Calculated properties

| formula | case | theory | remark | result |
|---|---|---|---|---|
| diffusion of H along the Cu(111)–Ti(0001) coincidence boundary | domain matching at 4:3 surface unit cells, 30° twist, Ti carrying strains of -0.6% and -0.6% | RPBE | the same calculation in r2SCAN missed its lab check; an idealized interface; the defect probably lies lower away from the interface | migration barrier of the interstitial H (along [-101]) 0.35 eV; migration barrier of the interstitial H (along [1-21]) 0.35 eV |
| polar Pca2₁ Hf0.5Zr0.5O2 containing Sr on 3.12% of cation sites together with compensating O-site vacancies on 1.56% of O sites | epitaxial constraint: polar phase (111), biaxial strain +3%, orientation of lowest energy for this phase, 1 SQS, Zr16Hf15SrO63 | r2SCAN+rVV10 | not checked against measurements | shortest edge of the pseudocubic cell 5.112 Å; middle edge of the pseudocubic cell 5.135 Å; longest edge of the pseudocubic cell 5.326 Å |
| amorphous indium gallium zinc oxide with an atomic ratio of In:Ga:Zn = 3:1:2 | O atom (bonded to 2 In and 1 Ga; 3.48 Å from the defect) at interstitial H (charge +1; as a hydroxyl; nearest metals Zn at 2.3 Å, Zn at 2.5 Å, Zn at 2.8 Å, Ga at 3.1 Å and Zn at 3.1 Å) | LAK on r2SCAN geometries | such values missed their lab check; a learned potential made the glass | quadrupole coupling C_Q of ¹⁷O 3.08 MHz |
| otherwise clean silicon (001)-(2×1) surface | reaction SbH2* → SbH* + H* (decomposition of an adsorbed fragment; the group's H moves to a surface Si atom that is three or more bonds from its site, and its Sb atom bonds to a surface Si atom that is bonded to its site) at the two atoms of one dimer (Si-SbH2 and Si-H), 2.36 nm² simulation cell | RPBE//r2SCAN+rVV10 | r2SCAN+rVV10 missed its lab check on barriers; a bare dimer is flat rather than buckled in some state; a spin crossing wasn't calculated; its electronic state is in doubt; the forward barrier counts from a state in which a bond has already changed | activation barrier (from an intermediate) 0.69 eV; reverse barrier (from an intermediate) 0.69 eV |